adjacent V_W + H_ads pair (substitutional vanadium plus adatom) in freestanding 1L-WSe2 (2H) / rev-vdW-DF2 (remark: the same atoms are lower as another defect; not checked against measurements) / formation energy when neutral (from bcc V, H2 gas and bcc W): 0.39 eV